When undoped HfS2 (P-3m1) is measured, the band gap is 1.9 eV. With hybrid DFT (HSE06), we obtain for phosphorus substituting for sulfur (PS) in tetragonal HfS$_{2}$ (hafnium(IV) sulfide) (I4$_{1}$/amd) (1 in 16) (remark: doubtful: a missing or small moment may come from starting with too little spin, or none) a calculated largest gap near E$_{F}$ of 0.704 eV, a calculated highest occupied to lowest unoccupied eigenvalue gap of 0.000 eV, a net μ$_{spin}$ per cell of 0.000 Bohr magnetons and a maximum site-projected spin moment of 0.000 Bohr magnetons.